Simulation summary

Formula, Space group, Case, Theory, Quadrupole coupling eQVzz/h of ¹¹B [MHz], Field-gradient asymmetry η, Net spin on the atom (in its Voronoi cell) [electrons]
h-BN, P63/mmc, "Si on B's site, at the measured lattice, charge 0, spin 1/2, about C3v symmetry, nucleus: B with 3 N at 1.45 Å, 4.05 Å from the atom with the most spin, mean of 3 alike", HSE06, 3.72, 0.00, 0.001